Computed values

LAK on r2SCAN geometries predicts that a Ga atom (bonded to 4 O; 3.96 Å from the defect) at interstitial H (charge +1; as a hydroxyl; nearest metals Ga at 2.3 Å, Ga at 2.3 Å, Zn at 2.4 Å, Zn at 2.5 Å and In at 2.6 Å) in amorphous In-Ga-Zn oxide (In:Ga:Zn = 2:2:1) (remark: such values missed their lab check; a learned potential made the glass; includes a lasting rearrangement of the glass) has a quadrupole interaction constant C_Q of the ⁷¹Ga nucleus of -14.8 MHz.

LAK on r2SCAN geometries predicts that a Ga atom (bonded to 4 O at 1.83 to 1.93 Å) in non-crystalline InGaZnO4 (undefected host, quenched structure no. 7) (remark: such values missed their lab check; a learned potential made the glass; the sign means little, as η is near 1) has a quadrupole interaction constant C_Q of the ⁷¹Ga nucleus of 21.7 MHz.

r2SCAN with semicore states predicts that a Ga atom (bonded to 4 O at 1.79 to 1.87 Å) in amorphous Ga-Zn oxide (Ga:Zn = 5:1) (defect-free, quenched sample 2) (remark: such values missed their lab check; a learned potential made the glass) has a quadrupole interaction constant C_Q of the ⁷¹Ga nucleus of -20.2 MHz.

LAK on r2SCAN geometries gives a Ga atom (bonded to 4 O; 3.66 Å from the defect) at interstitial H (charge +1; as a hydroxyl; nearest metals In at 2.4 Å, In at 2.5 Å, Ga at 2.6 Å, In at 2.8 Å and In at 3.0 Å) in amorphous In-Ga-Zn-O (In:Ga:Zn = 2:1:1) (remark: such values missed their lab check; a learned potential made the glass) a quadrupole interaction constant C_Q of the ⁷¹Ga nucleus of 21.6 MHz.

HSE06 on r2SCAN geometries predicts that a Ga atom (bonded to 4 O; 3.93 Å from the defect) at an O vacancy holding one H (charge +1; as H on metal; the missing O was bonded to 4 Zn; nearest metals Zn at 1.8 Å, Zn at 2.0 Å, Zn at 2.5 Å, Zn at 3.0 Å and Ga at 3.0 Å) in amorphous Ga-Zn mixed oxide with a molar Ga-to-Zn ratio of 1:2 (remark: such values missed their lab check; a learned potential made the glass) has a quadrupole interaction constant C_Q of the ⁷¹Ga nucleus of -14.2 MHz.

HSE06 on r2SCAN geometries predicts that a Ga atom (bonded to 4 O; to 5 O without the defect; 3.98 Å from the defect) at an O vacancy holding one H (charge +1; as H on metal; the missing O was bonded to 2 In and 2 Ga; nearest metals In at 2.2 Å, Ga at 2.4 Å, Ga at 2.4 Å, In at 2.8 Å and Ga at 3.4 Å) in amorphous In-Ga oxide (In:Ga = 1:1) (remark: such values missed their lab check; a learned potential made the glass) has a quadrupole interaction constant C_Q of the ⁷¹Ga nucleus of -24.7 MHz.

HSE06 on r2SCAN geometries gives a Ga atom (bonded to 5 O; 3.97 Å from the defect) at interstitial H (charge -1; as H on metal; nearest metals Ga at 1.7 Å, Ga at 1.8 Å, Ga at 2.3 Å, Ga at 2.8 Å and In at 3.3 Å) in amorphous In-Ga mixed oxide with a molar In-to-Ga ratio of 1:5 (remark: such values missed their lab check; a learned potential made the glass; usually not the lowest form at this charge) a quadrupole interaction constant C_Q of the ⁷¹Ga nucleus of -16.1 MHz.

LAK on r2SCAN geometries predicts that a Ga atom (bonded to 5 O; 3.87 Å from the defect) at an O vacancy (charge +2; the missing O was bonded to 1 In and 2 Ga; nearest metals In at 1.8 Å, Ga at 1.9 Å, Ga at 2.2 Å, Ga at 3.5 Å and Zn at 3.7 Å) in amorphous In-Ga-Zn-O (In:Ga:Zn = 1:2:1) (remark: such values missed their lab check; a learned potential made the glass; includes a lasting rearrangement of the glass) has a quadrupole interaction constant C_Q of the ⁷¹Ga nucleus of 18.8 MHz.

HSE06 on r2SCAN geometries gives a Ga atom (bonded to 4 O; 4.00 Å from the defect) at interstitial H (charge +1; as a hydroxyl; nearest metals Ga at 2.3 Å, Zn at 2.5 Å, In at 2.5 Å, Ga at 2.6 Å and Zn at 2.9 Å) in amorphous In-Ga-Zn-O (In:Ga:Zn = 2:1:2) (remark: such values missed their lab check; a learned potential made the glass) a quadrupole interaction constant C_Q of the ⁷¹Ga nucleus of 19.1 MHz.

DFT (r2SCAN) gives a Ga atom (neighbours O at 1.82, 1.84, 1.86 and 1.89 Å; nearest metal Zn at 2.87 Å; 2.94 Å from the defect) at interstitial H (charge +1; as a hydroxyl; nearest metals Ga at 2.4 Å, Ga at 2.7 Å, In at 2.7 Å, Zn at 2.8 Å and Ga at 2.9 Å) in amorphous In-Ga-Zn-O (In:Ga:Zn = 2:3:1) (remark: such values missed their lab check; a learned potential made the glass) a quadrupole interaction constant C_Q of the ⁷¹Ga nucleus of 18.1 MHz and a ηQ of 0.77.

DFT (r2SCAN) predicts that a Ga atom (bonded to 5 O at 1.88 to 2.16 Å) in amorphous In-Ga-Zn-O (In:Ga:Zn = 3:2:1) (undefected host, quenched structure no. 1) (remark: such values missed their lab check; a learned potential made the glass) has a quadrupole interaction constant C_Q of the ⁷¹Ga nucleus of -14.9 MHz and a ηQ of 0.50.

DFT (r2SCAN) gives a Ga atom (bonded to 6 O at 1.90 to 2.09 Å) (the lower in coupling of 2 such) in amorphous Ga2O3 (defect-free, quenched sample 1) (remark: such values missed their lab check; a learned potential made the glass) a quadrupole interaction constant C_Q of the ⁷¹Ga nucleus of 7.8 MHz and a ηQ of 0.86.

LAK on r2SCAN geometries gives a Ga atom (bonded to 5 O at 1.89 to 2.03 Å) in amorphous In-Ga-Zn-O (In:Ga:Zn = 1:3:2) (undefected host, quenched structure no. 1) (remark: such values missed their lab check; a learned potential made the glass; the sign means little, as η is near 1) a quadrupole interaction constant C_Q of the ⁷¹Ga nucleus of 13.9 MHz.

HSE06 on r2SCAN geometries predicts that a Ga atom (bonded to 4 O; 3.17 Å from the defect) at an O vacancy holding one H (charge -1; as H on metal; the missing O was bonded to 2 Ga and 1 Zn; nearest metals In at 1.8 Å, Zn at 2.1 Å, Ga at 2.7 Å, In at 3.0 Å and Ga at 3.1 Å) in amorphous In-Ga-Zn-O (In:Ga:Zn = 1:1:2) (remark: such values missed their lab check; a learned potential made the glass; it may ionize in a larger cell; metals trap two of the electrons, and in HSE06 such forms are almost never as stable as charge +1) has a quadrupole interaction constant C_Q of the ⁷¹Ga nucleus of -12.9 MHz.

LAK on r2SCAN geometries predicts that a Ga atom (bonded to 4 O; 3.82 Å from the defect) at interstitial H (charge -1; as a hydroxyl; nearest metals Ga at 2.4 Å, Zn at 2.5 Å, Zn at 2.5 Å, Ga at 2.8 Å and In at 3.0 Å) in amorphous In-Ga-Zn-O (In:Ga:Zn = 1:4:1) (remark: such values missed their lab check; a learned potential made the glass; it may ionize in a larger cell; metals trap two of the electrons, and in HSE06 such forms are almost never as stable as charge +1) has a quadrupole interaction constant C_Q of the ⁷¹Ga nucleus of -17.5 MHz.

LAK on r2SCAN geometries predicts that a Ga atom (bonded to 4 O and 1 H; to 4 O without the defect; 1.73 Å from the defect) at an O vacancy holding two H (charge 0; as two H on metals; the missing O was bonded to 2 Ga and 1 Zn; nearest metals Ga at 1.8 Å, Zn at 1.9 Å, Ga at 2.2 Å, Zn at 3.2 Å and Ga at 3.2 Å) in amorphous Ga-Zn mixed oxide with a molar Ga-to-Zn ratio of 1:1 (remark: such values missed their lab check; a learned potential made the glass) has a quadrupole interaction constant C_Q of the ⁷¹Ga nucleus of 9.9 MHz.